DFT results

PBE+U gives Mn3Ga2VO8 (#12) an a of 10.38 Å, a b of 6.014 Å, a unit cell dimension c of 6.214 Å and a lattice angle β of the conventional cell of 124.2 deg. DFT (LDA) gives AlIn3N4 (#38) a hole eff. mass (directional harmonic avg.) of 0.355 mₑ. r²SCAN-L predicts that Ba3Ta2CrO9 (#164) (-2% uniaxial strain parallel to [0001]) has an average DOS within approximately ±0.4 eV of the Fermi level of 0.144 states/eV per atom, a spin polarization near EF of -74.30 % and a maximum site-projected spin moment of 2.366 μ_B. B3PW91 predicts that K2Au2TiSe4 (C222) has a calculated lowest direct band-gap energy E_dir of 2.574 eV and a median photon energy of the optical transitions of 5.715 eV. MACE-MPA-0 (machine-learned potential) predicts that Hf3V2C2N3 (#160) (remark: without LO-TO splitting) has a highest optical phonon frequency at Γ of 576 cm^-1. r²SCAN+rVV10 predicts that Ti4PtS10 (#12) (+3% isotropic strain within the (001) plane) has a volume of 20 Å3/atom. DFT-r2SCAN gives Mn5P3 (#140) a bulk modulus B of 137 GPa. DFT-r2SCAN predicts that Au2CdGeTe4 (#42) has an a of 9.007 Å, a b of 9.008 Å, a unit cell dimension c of 12.47 Å, a calculated density of 7.153 g cm⁻³ and an average distance from each atom to its closest neighbor of 2.697 Å. rVV10 gives C18H8B2N4O4 (#2) (at a pressure of 1 GPa) (remark: doubtful) a hole eff. mass (directional harmonic avg.) of 0.999 mₑ. DFT-PBEsol gives Ti2Ir5Mn (#38) an average DOS within approximately ±0.2 eV of the Fermi level of 0.850 states/eV per atom, a spin polarization near EF of -8.23 % and a maximum site-projected spin moment of 2.636 μ_B. HSE06+BSE predicts that C3H7PO2 (#2) has a binding energy Eb of the lowest-energy direct exciton of 3.223 eV and an energy of the lowest optically active exciton of 4.020 eV. DFT-r2SCAN gives Al4Nb3C6 (#166) an average DOS within approximately ±0.4 eV of the Fermi level of 0.237 states/eV per atom. PET-OMat-S (machine-learned potential) predicts that Ca2CdAsSb (#36) has a bulk modulus B of 37 GPa. rVV10 gives C3H10Cl2N2O4 (#2) a hole eff. mass (directional harmonic avg.) of 3.441 mₑ. r²SCAN+D3(BJ) gives C30H18 (#15) a calculated bandgap of 1.3 eV. SCAN predicts that TaW2N3 (#155) has an average DOS within approximately ±0.2 eV of the Fermi level of 0.441 states/eV per atom. DFT-r2SCAN predicts that Zr4HfAlN6 (#12) has an a of 12.37 Å, a b of 3.260 Å, a unit cell dimension c of 8.049 Å, a calculated density of 7.044 g cm⁻³, an average distance from each atom to its closest neighbor of 2.047 Å and a lattice angle β of the conventional cell of 108.1 deg. DFT-r2SCAN gives LiCa2AgCl6 (#146) (at a pressure of 1 GPa) an effective mass of electrons of 0.53 mₑ. DFT-r2SCAN gives InB4NP4 (#160) a heat of formation of -0.1 eV atom⁻¹. DFT (LDA) predicts that Ga5NP4 (#44) (fixed Ga5NAs4 cell) has a calculated bandgap of 0.0 eV. DFT-r2SCAN gives ScAu2O4 (I41/a) (on the lattice of ScCu2O4) a calculated bandgap of 0.0 eV. SevenNet-0 (machine-learned potential) gives Gd3AlO (#115) (at a pressure of 3 GPa) a volume of 21 Å3/atom. DFT (LDA) gives FeNiAs (#189) an average DOS within approximately ±0.2 eV of the Fermi level of 0.783 states/eV per atom, a spin polarization near EF of -68.27 % and a maximum site-projected spin moment of 1.420 μ_B. DFT-r2SCAN gives TiPdSi2 (#123) an a of 3.980 Å, a unit cell dimension c of 3.547 Å, a calculated density of 6.220 g cm⁻³, an average distance from each atom to its closest neighbor of 2.666 Å, a shortest Ti–neighbor distance in the first coordination shell of 2.666 Å and a maximum first-shell bond length around titanium of 2.814 Å. DFT-HSE06 predicts that La2NiTiO6 (#148) (remark: not the ground state) has a heat of formation of -3.1 eV atom⁻¹. PET-OMAD-S (machine-learned potential) predicts that Ga3B3As4Bi2 (#156) (+1.5% uniaxial strain parallel to [11-20]) has a volume of 20 Å3/atom. PBEsol+D3(BJ) predicts that C20Br14N4 (#2) (at a pressure of 3 GPa) (remark: doubtful) has a hole eff. mass (directional harmonic avg.) of 1.821 mₑ. GFN1-xTB (tight binding) predicts that β-Sn (I41/amd) (+2.25% shear strain between [110] and [001]) has an E_strain of -0.202 meV per atom and a shearing stress (τ) of -0.205 GPa. SCAN gives AlMo3 (#225) an average DOS within approximately ±0.2 eV of the Fermi level of 0.801 states/eV per atom and an average band velocity magnitude at EF of 4.718 10⁵ m/s. SevenNet-l3i5 (machine-learned potential) gives AuAsF6 (#225) a heat of formation of -1.7 eV atom⁻¹. HSE12 gives GeH3BCl5NSi (#11) (at a pressure of 2 GPa) a calculated bandgap of 6.5 eV. DFT-HSE06 predicts that BaTiS4 (C2/c) (remark: doubtful) has an effective mass of electrons of 2.12 mₑ.